Calculated properties

DFT-r2SCAN run on Mo (molybdenum) (space group Im-3m, No. 229), sheared along [001] on (110), cell otherwise free to relax finished: d(Mo–Mo) (most elongated Mo–Mo bond, shear strain γ = 38.5%) = 3.427 Å